Simulation summary

Formula & System & Functional & Remark & Result \\
\hline
gaseous ScOCl & name: chlorooxoscandium & ωB97M-V//ωB97X-D3(BJ) & not checked against measurements & vertical ionization energy 10.25 eV; adiabatic ionization energy 9.61 eV; vertical electron affinity 1.14 eV; adiabatic electron affinity 1.24 eV; anion vertical detachment energy 1.32 eV \\
gaseous MgH(OH) & name: hydrido(hydroxo)magnesium & B2GP-PLYP-D3(BJ)//ωB97X-D3(BJ) & not checked against measurements & vertical ionization energy 10.56 eV; adiabatic ionization energy (the cation is rearranged) 7.21 eV; adiabatic electron affinity 0.13 eV; anion vertical detachment energy 0.65 eV \\
gaseous InH3(OMe2) & name: (dimethyl ether)trihydridoindium & PBE0-D3(BJ)//ωB97X-D3(BJ) & not checked against measurements & vertical ionization energy 9.49 eV; adiabatic electron affinity (the anion is in loosely held pieces) 0.25 eV; anion vertical detachment energy (the anion is in loosely held pieces) 1.37 eV \\
gaseous MoH6 & name: molybdenum hexahydride & PBE0-D3(BJ)//ωB97X-D3(BJ) & not checked against measurements & vertical ionization energy 10.55 eV; adiabatic ionization energy (the cation is rearranged) 7.53 eV; vertical electron affinity 0.75 eV; adiabatic electron affinity 1.45 eV; anion vertical detachment energy 2.59 eV \\
gaseous GeOF & name: fluorooxogermanium & B2GP-PLYP-D3(BJ)//ωB97X-D3(BJ) & not checked against measurements & vertical ionization energy 11.17 eV; adiabatic ionization energy 9.97 eV; vertical electron affinity 3.35 eV; adiabatic electron affinity 3.56 eV; anion vertical detachment energy 3.76 eV \\
gaseous Ta(NMe2)2 & name: bis(dimethylamido)tantalum & r2SCAN-D4//ωB97X-D3(BJ) & not checked against measurements & vertical ionization energy 5.47 eV; adiabatic electron affinity 0.16 eV; anion vertical detachment energy 0.22 eV \\
gaseous Ta(OEt)3 & name: triethoxotantalum & PBE0-D3(BJ)//ωB97X-D3(BJ) & not checked against measurements & vertical ionization energy 5.55 eV; adiabatic ionization energy 5.43 eV \\
gaseous SeHCl & name: chlorohydridoselenium & ωB97M-V//ωB97X-D3(BJ) & not checked against measurements & vertical ionization energy 9.53 eV; adiabatic ionization energy 9.44 eV; vertical electron affinity 0.29 eV; anion vertical detachment energy 3.14 eV \\
gaseous GaH(NH3) & name: amminehydridogallium & B2GP-PLYP-D3(BJ)//ωB97X-D3(BJ) & not checked against measurements & vertical ionization energy 7.25 eV; adiabatic ionization energy 6.92 eV \\
gaseous OsO3 & name: osmium trioxide & CCSD(T)//ωB97X-D3(BJ) & - & vertical ionization energy 11.32 eV \\
gaseous Rh(hfac)(CO)2 & name: dicarbonyl(hexafluoroacetylacetonato)rhodium & B2GP-PLYP-D3(BJ)//ωB97X-D3(BJ) & not checked against measurements & vertical ionization energy 9.33 eV; adiabatic ionization energy 9.14 eV; vertical electron affinity 1.30 eV; adiabatic electron affinity 1.80 eV; anion vertical detachment energy 2.06 eV \\
gaseous HfF2(OH)2 & name: difluorodihydroxohafnium & ωB97M-V//ωB97X-D3(BJ) & not checked against measurements & vertical ionization energy 12.20 eV; adiabatic ionization energy 11.44 eV \\
gaseous Rh(dmae) & name: (2-dimethylaminoethoxo)rhodium & B2GP-PLYP-D3(BJ)//ωB97X-D3(BJ) & not checked against measurements; a ground state's spin is unsure; spin-contaminated & vertical ionization energy 6.49 eV \\
gaseous SnMe2(iPr) & name: isopropyldimethyltin & B2GP-PLYP-D3(BJ)//ωB97X-D3(BJ) & not checked against measurements & vertical ionization energy 6.99 eV; adiabatic ionization energy 6.18 eV; vertical electron affinity 0.97 eV; adiabatic electron affinity 1.64 eV; anion vertical detachment energy 2.02 eV \\
gaseous AlH3(thf) & name: trihydrido(tetrahydrofuran)aluminium & B2GP-PLYP-D3(BJ)//ωB97X-D3(BJ) & not checked against measurements & vertical ionization energy 9.70 eV; adiabatic ionization energy 8.35 eV \\
gaseous BMe2(NSi2H6) & name: (disilylamino)dimethylborane & PBE0-D3(BJ)//ωB97X-D3(BJ) & - & vertical ionization energy 9.70 eV \\
gaseous GeH2(OMe)2 & name: dimethoxygermane & ωB97M-V//ωB97X-D3(BJ) & not checked against measurements & vertical ionization energy 10.25 eV; adiabatic ionization energy 9.47 eV \\
gaseous PtO2 & name: platinum dioxide & B2GP-PLYP-D3(BJ)//ωB97X-D3(BJ) & not checked against measurements; the double hybrid and the other functionals disagree & vertical ionization energy 13.06 eV; anion vertical detachment energy 3.91 eV \\
gaseous AlMe(SiMe3) & name: methyl(trimethylsilyl)aluminium & CCSD(T)//ωB97X-D3(BJ) & not checked against measurements & vertical ionization energy 6.48 eV; adiabatic ionization energy 5.71 eV; vertical electron affinity 0.74 eV; adiabatic electron affinity 1.18 eV; anion vertical detachment energy 1.49 eV \\
gaseous IrH2Cl & name: chlorodihydridoiridium & ωB97M-V//ωB97X-D3(BJ) & not checked against measurements & vertical ionization energy 9.20 eV; adiabatic ionization energy 9.11 eV; vertical electron affinity 1.29 eV; adiabatic electron affinity 2.56 eV; anion vertical detachment energy 2.85 eV \\
gaseous SiOF(OH) & name: fluoro(hydroxo)oxosilicon & B2GP-PLYP-D3(BJ)//ωB97X-D3(BJ) & not checked against measurements & vertical ionization energy 11.64 eV; adiabatic ionization energy 10.98 eV; vertical electron affinity 0.20 eV; adiabatic electron affinity 1.01 eV; anion vertical detachment energy 2.30 eV \\
gaseous Ni(CNMe) & name: (methyl isocyanide)nickel & PBE0-D3(BJ)//ωB97X-D3(BJ) & not checked against measurements; the double hybrid and the other functionals disagree & vertical ionization energy 6.06 eV; adiabatic electron affinity 0.28 eV; anion vertical detachment energy 0.60 eV \\
gaseous SOCl2 & name: thionyl chloride & ωB97M-V//ωB97X-D3(BJ) & not checked against measurements & vertical ionization energy 11.09 eV; adiabatic ionization energy 10.72 eV; vertical electron affinity 0.45 eV; anion vertical detachment energy 4.55 eV \\
gaseous NiBr2 & name: nickel dibromide & CCSD(T)//ωB97X-D3(BJ) & not checked against measurements & vertical ionization energy 10.73 eV; adiabatic electron affinity 3.17 eV \\
gaseous TaCl3(NEtMe) & name: trichloro(ethylmethylamido)tantalum & r2SCAN-D4//ωB97X-D3(BJ) & not checked against measurements & vertical ionization energy 6.73 eV; adiabatic ionization energy 6.24 eV; vertical electron affinity 0.51 eV \\
gaseous TeF6 & name: tellurium hexafluoride & PBE0-D3(BJ)//ωB97X-D3(BJ) & not checked against measurements & vertical ionization energy 15.15 eV; adiabatic ionization energy 14.43 eV; vertical electron affinity 1.78 eV; anion vertical detachment energy 4.28 eV \\
gaseous VO2F & name: fluorodioxovanadium & ωB97M-V//ωB97X-D3(BJ) & not checked against measurements; the double hybrid and the other functionals disagree & vertical ionization energy 11.89 eV; adiabatic ionization energy 11.40 eV \\
gaseous SiMe(OH)3 & name: trihydroxy(methyl)silane & CCSD(T)//ωB97X-D3(BJ) & not checked against measurements & vertical ionization energy 11.45 eV; adiabatic ionization energy 10.00 eV \\
gaseous ReO(OH) & name: hydroxooxorhenium & B2GP-PLYP-D3(BJ)//ωB97X-D3(BJ) & not checked against measurements & vertical ionization energy 8.48 eV; adiabatic ionization energy 8.41 eV; vertical electron affinity 1.49 eV; adiabatic electron affinity 1.74 eV; anion vertical detachment energy 1.96 eV \\
gaseous MoHCl3 & name: trichlorohydridomolybdenum & B2GP-PLYP-D3(BJ)//ωB97X-D3(BJ) & not checked against measurements & vertical ionization energy 8.89 eV; adiabatic ionization energy 8.75 eV; vertical electron affinity 1.66 eV; adiabatic electron affinity 2.37 eV; anion vertical detachment energy 3.01 eV \\
gaseous AlH2(nBu) & name: butyldihydridoaluminium & CCSD(T)//ωB97X-D3(BJ) & - & vertical ionization energy 9.65 eV; adiabatic ionization energy 8.65 eV \\
gaseous InF3(C2H4) & name: (ethylene)trifluoroindium & B2GP-PLYP-D3(BJ)//ωB97X-D3(BJ) & not checked against measurements & vertical ionization energy 12.39 eV; adiabatic ionization energy (the cation is rearranged) 10.31 eV; vertical electron affinity 0.37 eV; adiabatic electron affinity 1.90 eV; anion vertical detachment energy 3.22 eV \\